Calculated properties

harmonic transition-state theory on RPBE//rev-vdW-DF2 predicts that the elementary step CHCHC* + * → CHCC* + H* on Al3Ti(110) with Al termination (remark: the surface itself rearranges; the saddle is mainly another motion than the bond's breaking) has a log10 of the forward rate constant in s⁻¹ (200 °C) of 0.7, a log10 of the forward rate constant in s⁻¹ (300 °C) of 2.9, a log10 of the forward rate constant in s⁻¹ (400 °C) of 4.4 and a log10 of the backward rate constant in s⁻¹ (300 °C, per site at unit coverages) of 3.9. harmonic transition-state theory on optB88-vdW//rev-vdW-DF2 gives the reaction CH2* → CH* + H* on Ru(0001) (remark: the same calculation in rev-vdW-DF2 missed its lab check on barriers) a log10 of the forward rate constant in s⁻¹ (200 °C) of 12.7, a log10 of the forward rate constant in s⁻¹ (300 °C) of 12.8, a log10 of the forward rate constant in s⁻¹ (400 °C) of 12.8 and a log10 of the backward rate constant in s⁻¹ (300 °C, per site at unit coverages) of 7.4.